DFT results

At the SCAN level, a two-dimensional crystal of Sn2SO (biaxial strain ε∥ = +1%) (remark: doubtful) shows an ionisation energy of 5.37 eV. At the DFT-PBE level, InAlNSb (space group R3m) (+3% shear strain between [0001] and [1-100]) shows an electronic DOS in a window of about ±0.2 eV centered on the Fermi energy of 0.246 states/eV per atom, an energy relative to the unstrained structure of 1.363 meV/atom and a shear stress component of 0.652 GPa. At the DFT-PBEsol level, AlInO3 (space group R3c, no. 161) shows a hole conductivity effective mass (directional harmonic mean) of 2.707 m_0, a G_VRH of 101.8 GPa, a Hill Young's modulus EH of 257.2 GPa, a single-crystal elastic constant C11 of 376.0 GPa and a single-crystal elastic constant C12 of 155.3 GPa. According to DFT-PBE, ordered In0.5Ga0.5N (space group R-3m, no. 166) has a formation energy from the elements of 0.24 eV per atom. At the DFT (r2SCAN) level, Sn8CuAu (space group C222, no. 21) (biaxially strained by -3.6% in the (100) plane) shows an electronic DOS in a window of about ±0.2 eV centered on the Fermi energy of 0.386 states/eV per atom. According to DFT-PBEsol, half-Heusler CoNbSb (biaxially strained by +0.8% in the (001) plane) has a V/N of 17.3 Å³/atom. At the DFT-PBE level, Mg3Zn3SSe5 (space group Cm) shows a hole conductivity effective mass (directional harmonic mean) of 0.363 m_0. At the DFT-PBEsol level, MnB2 (space group P6/mmm, no. 191) (biaxially strained by +0.75% in the (0001) plane) shows a total magnetic moment per atom of 0.00 μB/atom. When unstrained MnB2 (AlB2 type, P6/mmm) is measured, the saturation moment per atom is 0.0633 μB. At the DFT (r2SCAN) level, BAl3Sb4 (space group Pmm2, no. 25) shows a density of 4.484 g cm⁻³, a mean nearest-neighbor separation of 2.546 angstrom, a lattice parameter a of 4.185 angstrom, a cell length b of 5.313 angstrom, a unit-cell parameter c of 9.639 angstrom and a mean bond length between the B site and its 5 nearest neighbours of 2.484 angstrom. According to GW (G₀W₀@PBE), LuGaO3 (space group P3m1) (-1.2% biaxial strain in the (0001) plane) (remark: doubtful) has a computed smallest direct gap of 0.260 eV. At the DFT-PBEsol level, CSi2 (space group P-3m1, no. 164) (-0.75% uniaxial strain parallel to [11-20]) shows a lattice parameter a of 3.190 angstrom, a unit-cell parameter c of 8.661 angstrom, a density of 2.978 g cm⁻³, a mean nearest-neighbor separation of 1.905 angstrom, a smallest first-neighbour distance of carbon of 1.892 angstrom and a longest C–neighbour distance in the first coordination sphere of 1.937 angstrom. According to hybrid DFT (HSE06), ordered Hg0.5Zn0.5S (space group P3m1, no. 156) has a computed bandgap of 0.91 eV.